First-principles data

r2SCAN+rVV10, without spin-orbit coupling, averaged at 300 K, over all directions gives CaMgS$_2$ (space group R-3m, No. 166) an average hole effective mass of 0.76 m_0. r2SCAN, without spin-orbit coupling, averaged at 300 K, over all directions gives InAl$_2$As$_3$ (space group Cmc2$_1$, No. 36) an average hole effective mass of 0.75 m_0.